Computed values

DFT (PBEsol) gives Zr on In's site in wurtzite InN [P63mc] (charge +1) (remark: the host's gap nearly or wholly closes in this functional) a stretching force constant between zirconium and each of its 4 nearest nitrogen atoms of 10.3 eV/Å².